a-InGaZnO₄ at a low density of 5.53 g/cm³, O atom (bonded to 2 In and 2 Zn; 2.68 Å from the defect) at interstitial H (charge -1; as H on metal; nearest metals Zn at 1.7 Å, In at 1.9 Å, Zn at 2.9 Å, In at 2.9 Å and In at 3.4 Å) | DFT (r2SCAN) (remark: such values missed their lab check; a learned potential made the glass; usually not the lowest form at this charge) | C_Q(¹⁷O): 1.71 MHz | ηQ: 0.43